DFT results

According to r2SCAN, the (100) surface of Ta8W [I4/mmm] (4.9 Å film) has a density of electronic states g(E) within roughly 0.2 eV on either side of the Fermi level of 0.648 states/eV per atom.

According to AM05, the (100) surface of MgAuZn2 [I-4m2] (10.1 Å film) has a density of electronic states g(E) within roughly 0.2 eV on either side of the Fermi level of 0.289 states/eV per atom.

At the PBEsol level, the (110) MgSc3In2 surface [P4/mmm, No. 123] (5.0-Å-thick slab) shows a density of electronic states g(E) within roughly 0.2 eV on either side of the Fermi level of 1.237 states/eV per atom.

According to PBEsol, the (11-20) surface of LaScNi2Si2 [P-3m1] (6.2 Å film) has a density of electronic states g(E) within roughly 0.2 eV on either side of the Fermi level of 0.879 states/eV per atom.

According to PBEsol, CaAu2AgZn2 [P-3m1, No. 164] has a density of electronic states g(E) within roughly 0.2 eV on either side of the Fermi level of 0.332 states/eV per atom, a G_H of 29.15 GPa, a Young's modulus E in the Hill approximation of 77.50 GPa, an elastic tensor component C11 of 156.1 GPa, an elastic tensor component C12 of 90.39 GPa and an elastic tensor component C13 of 53.20 GPa.

According to HSE06, the (001) surface of Ca2ScO3 [Immm] (9.9 Å film) has a density of electronic states g(E) within roughly 0.2 eV on either side of the Fermi level of 0.207 states/eV per atom.

According to LDA, AlCu [P21/m, No. 11] has a density of electronic states g(E) within roughly 0.2 eV on either side of the Fermi level of 0.254 states/eV per atom and an average electron speed at the Fermi level of 10.06 10⁵ m/s.

At the PBEsol level, the (110) RhCu8 surface [I4/mmm, No. 139] (10.7-Å-thick slab) shows a density of electronic states g(E) within roughly 0.2 eV on either side of the Fermi level of 0.470 states/eV per atom.

According to HSE06, HfZrMoIr [F-43m, No. 216] has a density of electronic states g(E) within roughly 0.2 eV on either side of the Fermi level of 0.646 states/eV per atom and an average electron speed at the Fermi level of 5.016 10⁵ m/s.

According to mBEEF, a (010) film of MnFe6Al5 (about 12 Å thick ({110} on the underlying cubic axes)) (remark: doubtful) has a density of electronic states g(E) within roughly 0.2 eV on either side of the Fermi level of 0.692 states/eV per atom, a spin polarization P close to the Fermi level of -12.27 % and a maximum local spin moment of 2.262 μB.

At the r2SCAN level, La3Y2Au3 [Immm, No. 71] shows a density of electronic states g(E) within roughly 0.2 eV on either side of the Fermi level of 0.891 states/eV per atom.

According to r2SCAN, the (100) surface of V5Ir [Cmmm] (8.5 Å film) has a density of electronic states g(E) within roughly 0.2 eV on either side of the Fermi level of 0.915 states/eV per atom.

According to r2SCAN+rVV10, the (110) Zr5RuCo4 surface [P4/mmm, No. 123] (9.0-Å-thick slab) has a density of electronic states g(E) within roughly 0.2 eV on either side of the Fermi level of 0.659 states/eV per atom, a spin polarization P close to the Fermi level of 9.61 % and a maximum local spin moment of 1.468 μB.

At the v2-sregTM level, NbNi [P4/mmm, No. 123] shows a density of electronic states g(E) within roughly 0.2 eV on either side of the Fermi level of 0.915 states/eV per atom and an average electron speed at the Fermi level of 4.409 10⁵ m/s.

At the r2SCAN level, the (010) Mn6Ga5Al surface [Cmmm, No. 65] (5.7-Å-thick slab) shows a density of electronic states g(E) within roughly 0.2 eV on either side of the Fermi level of 0.509 states/eV per atom and a maximum local spin moment of 3.962 μB.

At the r2SCAN level, the (010) Sc2NO surface [C2/c, No. 15] (12.5-Å-thick slab) shows a density of electronic states g(E) within roughly 0.2 eV on either side of the Fermi level of 0.402 states/eV per atom.

According to rev-vdW-DF2, HfNb2VC4 [I4/mmm] has a density of electronic states g(E) within roughly 0.2 eV on either side of the Fermi level of 0.395 states/eV per atom.

At the r2SCAN level, a (100) slab of Pd8Ag (~8 Å thick ({110} of the parent cubic lattice), outermost Pd replaced by Co) shows a density of electronic states g(E) within roughly 0.2 eV on either side of the Fermi level of 0.616 states/eV per atom, a spin polarization P close to the Fermi level of -59.63 % and a maximum local spin moment of 2.267 μB.

According to LDA, the (101) TaAl6 surface [I4/mmm, No. 139] (8.4-Å-thick slab) has a density of electronic states g(E) within roughly 0.2 eV on either side of the Fermi level of 0.598 states/eV per atom.

At the PBEsol level, the (010) Ni2Si surface [Pmmn, No. 59] (5.6-Å-thick slab) shows a density of electronic states g(E) within roughly 0.2 eV on either side of the Fermi level of 0.699 states/eV per atom.

At the WC level, the (001) PdNi4S8 surface [F-43m, No. 216] (14.2-Å-thick slab) shows a density of electronic states g(E) within roughly 0.2 eV on either side of the Fermi level of 0.540 states/eV per atom.

According to HSE12s, the (110) MnFe3Ni2 surface [P4mm, No. 99] (6.0-Å-thick slab) has a density of electronic states g(E) within roughly 0.2 eV on either side of the Fermi level of 0.302 states/eV per atom, a spin polarization P close to the Fermi level of 22.75 % and a maximum local spin moment of 4.237 μB.

At the PBEsol level, the (100) BaMnRhP2 surface [I-4m2, No. 119] (5.9-Å-thick slab) shows a density of electronic states g(E) within roughly 0.2 eV on either side of the Fermi level of 0.705 states/eV per atom, a spin polarization P close to the Fermi level of -11.02 % and a maximum local spin moment of 2.745 μB.

At the HSE06 level, a (110) slab of CrRuIrGa (thickness ~10 Å, Mo replacing the outermost Cr atoms) shows a density of electronic states g(E) within roughly 0.2 eV on either side of the Fermi level of 0.267 states/eV per atom, a spin polarization P close to the Fermi level of 13.06 % and a maximum local spin moment of 2.698 μB.